Crystal	System	Theory	Remark	Result
hydroxylated α-cristobalite SiO2(101) (single silanols, 4.9 OH/nm²)	Hf atom (in C3H9HfO3; bonded to 3 O, and to 2 O of the surface) of the adsorbed product of the step O-H* + Hf(OMe)4 → O-Hf(OMe)3* + MeOH, surface coverage 0.61 nm⁻²	r2SCAN ΔSCF on r2SCAN+rVV10 geometries	not checked against measurements; the product may have lower forms; less sure for a transition metal in a compound	core-level Hf 4f7/2 binding-energy shift (relative to Hf bonded to 4 O in gaseous Hf(OMe)4) 0.71 eV; initial-state part of the Hf 4f7/2 shift (relative to Hf bonded to 4 O in gaseous Hf(OMe)4) 1.38 eV; final-state (screening) part of the Hf 4f7/2 shift (relative to Hf bonded to 4 O in gaseous Hf(OMe)4) -0.67 eV
fluorinated monoclinic HfO2(001), with 7.6 bridging F per nm²	surface Hf atom (bonded to 4 O and 2 F; 1.1 Å below the surface's top heavy atom; one of 4 alike)	PBEsol ΔSCF on r2SCAN+rVV10 geometries	its lab check passed, but had no case like this; one of several forms of this termination; the surface is metastable, as it has a lower form; less sure for a transition metal in a compound	EB(Hf 4f7/2) − EB(substrate Hf 4f7/2) 0.19 eV
OH/H-terminated Si(100)-(2×1) (one of each per dimer, all OH on the same side of the dimer row)	Hf atom (bonded to 4 I, and to O of the surface) of intact adsorbed HfI4, surface coverage 0.85 nm⁻²	HSE06 ΔSCF on r2SCAN+rVV10 geometries	not checked against measurements; less sure, as electrons probably drifted into a level that the hole pulls down; less sure for a transition metal in a compound	hafnium 4f7/2 core-electron binding energy shift (ΔCEBE) from Hf bonded to 4 I in gaseous HfI4 -1.71 eV
hydroxylated α-Al2O3(0001) termination with 15.3 μ-OH/nm²	Hf atom (in Cl3Hf; bonded to 3 Cl, and to 3 O of the surface) of the adsorbed product of the step O-H* + HfCl4 → O-HfCl3* + HCl, surface coverage 0.73 nm⁻²	PBEsol ΔSCF on r2SCAN+rVV10 geometries	not checked against measurements; the product may have lower forms; less sure for a transition metal in a compound	hafnium 4f7/2 core-electron binding energy shift (ΔCEBE) from Hf bonded to 4 Cl in gaseous HfCl4 -3.22 eV
(OH + H)/AlN(10-10) (one Al-OH bond per top Al, one N-H bond per top N)	Hf atom (in Cl3Hf; bonded to 3 Cl, and to 2 O of the surface) of the adsorbed product of the step O-H* + HfCl4 → O-HfCl3* + HCl, surface coverage 1.08 nm⁻²	r2SCAN ΔSCF on r2SCAN+rVV10 geometries	not checked against measurements; the surface is metastable, as it has a lower form; the product may have lower forms; less sure for a transition metal in a compound	hafnium 4f7/2 core-electron binding energy shift (ΔCEBE) from Hf bonded to 4 Cl in gaseous HfCl4 -2.55 eV; initial-state part of BE(Hf 4f7/2) − BE(4f7/2 of Hf bonded to 4 Cl in HfCl4 gas) -1.66 eV; final-state contribution to the Hf 4f7/2 core-level shift relative to Hf bonded to 4 Cl in gas-phase HfCl4 -0.89 eV
pristine monoclinic ZrO2(-111)	Hf atom (in C9H24HfN3; bonded to 3 N, and to 3 O of the surface) of the adsorbed product of the step Hf(NEtMe)4 → Hf(NEtMe)3* + NEtMe*, surface coverage 0.75 nm⁻²	PBEsol ΔSCF on r2SCAN+rVV10 geometries	not checked against measurements; the product may have lower forms; less sure for a transition metal in a compound	hafnium 4f7/2 photoemission binding-energy shift ΔEb, referenced to Hf bound to 4 N in tetrakis(ethylmethylamino)hafnium gas 1.01 eV